When an O monovacancy (V_O) in zircon-type ZrSiO4 (charge +1, spin 1/2, about Cs symmetry, nucleus: Zr with 8 O at 2.11 to 2.29 Å, 3.66 Å from the atom with the most spin) is calculated with PBEsol on HSE06 geometries (remark: this charge is never the stable one; the isotropic part is numerically unsure by about 3 MHz; the isotropic part lacks core polarization), the ⁹¹Zr isotropic hyperfine coupling constant is -16.2 MHz.

We ran rev-vdW-DF2 + harmonic transition-state theory on O out-diffusion at the Si/Ti-terminated Ti5Si3(0001) surface (2.1 O atoms/nm², from its most stable site 2.15 to 4.3 Å deep to that up to 2.15 Å deep) (remark: not checked against measurements) and found that its base-10 logarithm of the rate constant in s⁻¹ at 200 °C is -15.8, its base-10 logarithm of the rate constant in s⁻¹ at 300 °C is -10.8 and its base-10 logarithm of the rate constant in s⁻¹ at 400 °C is -7.3.